First-principles data

compound	symmetry	functional	result
RbCrUO₆	P2₁/c	r2SCAN+U	elastic constant (C11) 36.1 GPa; elastic constant (C12) 27.2 GPa; elastic constant (C13) 21.7 GPa; elastic constant (C22) 109 GPa; elastic constant (C23) 44.5 GPa; elastic constant (C33) 99.0 GPa
Ba₃Ga₂N₄	Pnna	r²SCAN	mean Bader charge (Ba) 1.38 e; mean Bader charge (Ga) 1.43 e; mean Bader charge (N) -1.75 e